First-principles data

Calculations on a Zn atom (bonded to 4 O; 3.79 Å from the defect) at an O vacancy holding two H (charge +2; as one H on metal and a hydroxyl; the missing O was bonded to 2 In and 2 Ga; nearest metals Ga at 1.8 Å, In at 2.0 Å, Ga at 2.4 Å, In at 2.6 Å and In at 3.7 Å) in melt-quenched amorphous InGaZnO$_4$ (quench rate 270 K/ps) with LAK on r2SCAN geometries (remark: such values missed their lab check; a learned potential made the glass) yield a ⁶⁷Zn quadrupolar coupling constant C_Q of 18.0 MHz.